Simulation summary

## (001)-cut slab of θ-Al2O3 (C2/m) with 6 cationic layers and vacuum on both sides, planes indexed in a 11.8 × 2.9 × 5.6 Å lattice, (2×1) surface mesh, loading of 1 H2O/34 Å² on each face
LDA on r²SCAN+rVV10 geometries results
remark: not checked against measurements; sensitive to the arrangement of H
magnitude of the difference between its faces' vacuum levels: 0.00 eV

## ruthenium metal (space group #194), freestanding [2-1-10]-oriented nanowire, 0.44 nm in diameter,, 3 atoms per period
PBEsol on rescaled r²SCAN geometries results
remark: not checked against measurements
excess energy over the bulk crystal (0 K): 2.892 eV/atom
excess energy per nominal surface area (0 K): 3.78 J/m²

## amorphous Si3N4 with 4.3 NH2 and 4.3 NH per nm², reaction Ru(tmm)(CO)3 → Ru(tmm)(CO)2* + CO (Ru(tmm)(CO)3 = tricarbonyl(trimethylenemethane)ruthenium) at a full inhibitor layer of dichlorodimethylsilane (bound by SiMe2Cl2 + H* → SiC2H6Cl* + HCl; 2.6 per nm²), less one molecule per cell,, 1.16 nm² cell
rev-vdW-DF2//r²SCAN+rVV10 results
remark: not checked against measurements; its edge-sharing tetrahedra may be unusually reactive; one patch of a glass that a learned potential made; the slab has a lower form
reaction energy (from the separated reactants to the adsorbed products): 0.94 eV
reaction energy (from the separated reactants to the separated products): 1.03 eV

## MoCl5 on clean Mo(110), molecular adsorption, coverage 0.89 nm⁻²
r²SCAN+rVV10 results
remark: at best metastable, as a reacted form is lower in r2SCAN+rVV10
shortest bond from adsorbate Cl to surface Mo: 2.41 Å
shortest bond from adsorbate Mo to surface Mo: 2.58 Å
largest change in Mo-Cl bond length on adsorption: 0.359 Å